Calculated properties

| compound | system | functional | remark | co-adsorption energy of both molecules before reaction (negative if bound) [eV] |
|---|---|---|---|---|
| α-cristobalite SiO2(101) with 4.9 single silanols per nm² | etch step (*NH)SiF(CH3)2 + HF(g) + NH3(g) → *NH2 + NH3(g) + SiF2(CH3)2(g) (HF breaking the last Si-N back bond, with NH3 as the proton's relay), 1.63 nm² cell | RPBE//r²SCAN+rVV10 | not checked against measurements; a proton is already shared or passed in the adsorbed state | -0.92 |